LaYH4 in P4/nmm, no. 129, 2 + 2 superlattice by r2SCAN -> energy of formation -0.8 eV/atom
ordered Ge0.25Si0.75 in P2/m, no. 10, -1.5% biaxial strain in the (010) plane, other dimensions held by r2SCAN -> lowest optical phonon at the zone centre (negative if imaginary) 79.35 cm⁻¹
LiAgS in F-43m, no. 216 by MACE-MPA-0 (machine-learned potential) -> energy of formation -0.5 eV/atom
WRuAg2 in Amm2, no. 38 by PET-OMat-S (machine-learned potential) -> energy of formation 0.6 eV/atom